Simulation summary

TiPt2S2Se4, sheet, -2% uniaxial strain along a shortest lattice vector by PBEsol → calculated minimum direct band gap 0.524 eV